DFT results

Within HISS, CaHOF (010) (Pmn2$_{1}$, No. 31) (11.1 Å thick film) is found to have a calculated electronic band gap of 7.51 eV.
The (11-20) surface of CsSnSb (P63mc) (4.5 Å film) was studied in HSE06, where its calculated electronic band gap equals 1.35 eV.
Y$_{2}$ScAlO$_{6}$ (11$\bar{2}$0) (R$\bar{3}$, No. 148) (10.9 Å thick film) was studied in HSE06, where its calculated electronic band gap equals 5.17 eV.
Cu$_{3}$Ag$_{2}$Zn (Cmmm, No. 65) was studied in r²SCAN, where its calculated electronic band gap equals 0.00 eV.